Simulation summary

Q: What does r2SCAN meta-GGA give for substitutional Mo on Si sites at the (103)[010] symmetric tilt grain boundary of C11b-MoSi₂ (a single antisite in a boundary cell of area 0.99 nm²) (remark: not checked against measurements)?
A: The Rice-Wang change in the work of separation per antisite atom (negative if embrittling) (antisite atom at its most stable site on either fracture surface) is -0.90 eV, the change in the work of separation per area (antisite atom at its most stable site on either fracture surface) is -0.15 J/m² and the free-surface segregation energy from a substitutional site in bulk MoSi2 (negative if bound) (antisite atom at its most stable site on either fracture surface) is -2.55 eV.

Task: estimate the DFT (PBEsol) result for substitutional Ru on the Al site at the Σ3 (112)[11̄0] symmetric tilt grain boundary of CsCl-type RuAl (a single antisite in a boundary cell of area 0.87 nm²) (remark: not checked against measurements).
Answer: Rice-Wang change in the work of separation per antisite atom (negative if embrittling) (antisite atom left where the cleavage finds it) 0.96 eV

Task: estimate the r2SCAN meta-GGA result for Si substituting for Ni at the coincidence interface of Pnma NiSi(010) with Ta-terminated WC-type TaN(0001) (antisite coverage of 1 per 1.42 nm², lattice matching 5:19 (surface cells), θ = 7.4°, ε(TaN) = 3.5%, -3%) (remark: this method missed its lab check; an idealized interface, with no sites tried inside the TaN; a lower, rearranged form on a fracture surface isn't counted; the host has moments that may be an artifact; the conductor would break within itself first).
Answer: Rice-Wang change in the work of separation per antisite atom (negative if embrittling) (antisite atom on the TaN fracture surface) -0.04 eV and change in the work of separation per area (antisite atom on the TaN fracture surface) 0.00 J/m²

Q: What does RPBE give for Si substituting for Mo at the coincidence interface of tetragonal MoSi2(110) with Si-terminated 3C-SiC(111) (antisite coverage of 1 per 0.71 nm², lattice matching 4:9 (surface cells), θ = 0.1°, ε(SiC) = -2%, -2.3%) (remark: the same calculation in r2SCAN missed its lab check; an idealized interface, with no sites tried inside the SiC)?
A: The Rice-Wang change in the work of separation per antisite atom (negative if embrittling) (antisite atom on the MoSi2 fracture surface) is -0.94 eV.

Task: estimate the DFT (PBEsol) result for Si substituting for Ti at the coincidence interface of C54 TiSi2(001) with bcc Ta(110) (one antisite atom per 1.18 nm², matched at 6:15 surface cells, rotated by 10.7°, Ta strained by 1.6% and 0.2%, with a the shortest axis and c the longest) (remark: the same calculation in r2SCAN missed its lab check; an idealized interface, with no sites tried inside the Ta; the conductor would break within itself first).
Answer: Rice-Wang change in the work of separation per antisite atom (negative if embrittling) (antisite atom on the TiSi2 fracture surface) -0.11 eV

Q: What does r2SCAN meta-GGA give for Al substituting for Ni at the coincidence interface of NiAl(110) with O-terminated α-quartz SiO2(0001) (one antisite atom per 1.74 nm², matched at 15:8 surface cells, rotated by 30°, SiO2 strained by 2.9% and 0.8%) (remark: this method missed its lab check; an idealized interface, with no sites tried inside the SiO2; the partner has distorted; the conductor would break within itself first; the fracture surfaces are metastable; the bare oxygen-rich face may have a lower form)?
A: The Rice-Wang change in the work of separation per antisite atom (negative if embrittling) (antisite atom on the NiAl fracture surface) is -0.44 eV and the change in the work of separation per area (antisite atom on the NiAl fracture surface) is -0.04 J/m².

Task: estimate the r2SCAN meta-GGA result for Al substituting for Sc at the coincidence interface of Al3Sc(111) with Ru(0001) (one antisite atom per 0.87 nm², matched at 3:13 surface cells, rotated by 16.1°, Ru strained by 2.7% and 2.7%) (remark: this method missed its lab check; an idealized interface, with no sites tried inside the Ru; the conductor would break within itself first).
Answer: Rice-Wang change in the work of separation per antisite atom (negative if embrittling) (antisite atom on the Ru fracture surface) 0.80 eV and change in the work of separation per area (antisite atom on the Ru fracture surface) 0.15 J/m²

Q: What does DFT (PBEsol) give for Si substituting for Mo at the coincidence interface of tetragonal MoSi2(110) with bcc Ta(110) (area per antisite 1.06 nm², commensurate at 3:7 surface cells, twist angle of 24.7°, in-plane strains of 1.4% and -3.1% in Ta) (remark: the same calculation in r2SCAN missed its lab check; an idealized interface, with no sites tried inside the Ta; the conductor would break within itself first)?
A: The Rice-Wang change in the work of separation per antisite atom (negative if embrittling) (antisite atom on the Ta fracture surface) is -1.43 eV.

Task: estimate the DFT (PBEsol) result for aluminum on Ru sites in the RuAl(110) / Ta-terminated WC-type TaN(0001) coincidence interface (antisite coverage of 1 per 1.51 nm², lattice matching 6:10 (surface cells), θ = 24.7°, ε(TaN) = 1.6%, -0.5%) (remark: the same calculation in r2SCAN missed its lab check; an idealized interface, with no sites tried inside the TaN; the conductor would break within itself first).
Answer: Rice-Wang change in the work of separation per antisite atom (negative if embrittling) (antisite atom on the RuAl fracture surface) -1.30 eV

Task: estimate the RPBE result for Ni occupying an interfacial Si site in the coincidence-matched Si-terminated NiSi₂(111)/Ta-terminated WC-type TaN(0001) heterostructure (antisite coverage of 1 per 0.88 nm², lattice matching 7:12 (surface cells), θ = 10.9°, ε(TaN) = -1%, -1%) (remark: the same calculation in r2SCAN missed its lab check; an idealized interface, with no sites tried inside the TaN; the conductor would break within itself first).
Answer: Rice-Wang change in the work of separation per antisite atom (negative if embrittling) (antisite atom on the NiSi2 fracture surface) 0.11 eV

Q: What does r2SCAN meta-GGA give for Co occupying an interfacial Si site in the coincidence-matched Si-terminated CoSi₂(111)/N-terminated WC-type TaN(0001) heterostructure (antisite coverage of 1 per 0.86 nm², lattice matching 7:12 (surface cells), θ = 10.9°, ε(TaN) = -2.2%, -2.2%) (remark: this method missed its lab check; an idealized interface, with no sites tried inside the TaN; a lower structure may exist; the clean interface may be only metastable; the conductor would break within itself first; the fracture surfaces are metastable)?
A: The Rice-Wang change in the work of separation per antisite atom (negative if embrittling) (antisite atom on the CoSi2 fracture surface) is -0.49 eV and the change in the work of separation per area (antisite atom on the CoSi2 fracture surface) is -0.09 J/m².

Q: What does r2SCAN meta-GGA give for Al_Sc at the Σ5 (310)[001] STGB in L1₂ Al₃Sc (a single antisite in a boundary cell of area 1.06 nm²) (remark: not checked against measurements)?
A: The Rice-Wang change in the work of separation per antisite atom (negative if embrittling) (antisite atom at its most stable site on either fracture surface) is -0.54 eV, the change in the work of separation per area (antisite atom at its most stable site on either fracture surface) is -0.08 J/m² and the free-surface segregation energy from a substitutional site in bulk Al3Sc (negative if bound) (antisite atom at its most stable site on either fracture surface) is -1.47 eV.

Q: What does DFT (PBEsol) give for substitutional Si on W sites at the WSi₂(110)/TiN(111) interface (tetragonal WSi₂, Ti-terminated TiN) (antisite coverage of 1 per 0.71 nm², lattice matching 4:9 (surface cells), θ = 0.2°, ε(TiN) = 1.2%, 0.4%) (remark: the same calculation in r2SCAN missed its lab check; an idealized interface, with no sites tried inside the TiN; the conductor would break within itself first)?
A: The Rice-Wang change in the work of separation per antisite atom (negative if embrittling) (antisite atom on the TiN fracture surface) is -0.52 eV.

Task: estimate the r2SCAN meta-GGA result for Si substituting for Co at the Σ3 (112)[1-10] symmetric tilt grain boundary in fluorite CoSi2 (one antisite atom per 1.04 nm²) (remark: not checked against measurements; the fracture surfaces are metastable).
Answer: Rice-Wang change in the work of separation per antisite atom (negative if embrittling) (antisite atom at its most stable site on either fracture surface) -1.59 eV, change in the work of separation per area (antisite atom at its most stable site on either fracture surface) -0.25 J/m² and free-surface segregation energy from a substitutional site in bulk CoSi2 (negative if bound) (antisite atom at its most stable site on either fracture surface) -2.05 eV

Task: estimate the DFT (PBEsol) result for Ni at a Si site of the [001] Σ5 (210) symmetric tilt grain boundary in C1 (CaF2-type) NiSi₂ (a single antisite in a boundary cell of area 1.30 nm²) (remark: not checked against measurements; the cut leaves faces that lie above the crystal's plain ones).
Answer: Rice-Wang change in the work of separation per antisite atom (negative if embrittling) (antisite atom left where the cleavage finds it) 0.95 eV

Q: What does RPBE give for W substituting for Si at the (211) twin boundary in C11b WSi2 (one antisite atom per 0.85 nm²) (remark: not checked against measurements)?
A: The Rice-Wang change in the work of separation per antisite atom (negative if embrittling) (antisite atom at its most stable site on either fracture surface) is 0.31 eV.

Task: estimate the DFT (PBEsol) result for Al substituting for Cu at the coincidence interface of Al-terminated θ-CuAl2(001) with TiN(001) (antisite coverage of 1 per 0.72 nm², lattice matching 1:4 (surface cells), θ = 0°, ε(TiN) = 0.3%, 0.3%) (remark: the same calculation in r2SCAN missed its lab check; an idealized interface, with no sites tried inside the TiN).
Answer: Rice-Wang change in the work of separation per antisite atom (negative if embrittling) (antisite atom on the CuAl2 fracture surface) -0.25 eV

Q: What does DFT (PBEsol) give for Al-site Cu at the symmetric tilt grain boundary with (101) boundary plane and [010] tilt axis in θ-CuAl₂ (a single antisite in a boundary cell of area 0.92 nm²) (remark: not checked against measurements; a lower structure of the clean boundary exists)?
A: The Rice-Wang change in the work of separation per antisite atom (negative if embrittling) (antisite atom at its most stable site on either fracture surface) is 0.46 eV.

Task: estimate the RPBE result for substitutional Al on the Ni site at the Σ3 (111)[11̄0] symmetric tilt grain boundary of CsCl-type NiAl (a single antisite in a boundary cell of area 0.57 nm²) (remark: not checked against measurements; a lower, rearranged form isn't counted).
Answer: Rice-Wang change in the work of separation per antisite atom (negative if embrittling) (antisite atom left where the cleavage finds it) -0.57 eV

Q: What does DFT (PBEsol) give for Si substituting for Co at the coincidence interface of B20 CoSi(001) with Ti-terminated TiN(111) (antisite coverage of 1 per 1.15 nm², lattice matching 6:15 (surface cells), θ = 0°, ε(TiN) = 1.5%, -2.4%) (remark: the same calculation in r2SCAN missed its lab check; an idealized interface, with no sites tried inside the TiN; the interface was relaxed in a higher electronic state; the conductor would break within itself first)?
A: The Rice-Wang change in the work of separation per antisite atom (negative if embrittling) (antisite atom on the TiN fracture surface) is -0.44 eV.

Q: What does r2SCAN meta-GGA give for Al substituting for Ir at the Σ3 (111)[1-10] symmetric tilt grain boundary in CsCl-type IrAl (one antisite atom per 0.62 nm²) (remark: not checked against measurements; the fracture surfaces are metastable; the host has moments that may be an artifact)?
A: The Rice-Wang change in the work of separation per antisite atom (negative if embrittling) (antisite atom at its most stable site on either fracture surface) is -1.44 eV, the change in the work of separation per area (antisite atom at its most stable site on either fracture surface) is -0.37 J/m² and the free-surface segregation energy from a substitutional site in bulk IrAl (negative if bound) (antisite atom at its most stable site on either fracture surface) is -3.22 eV.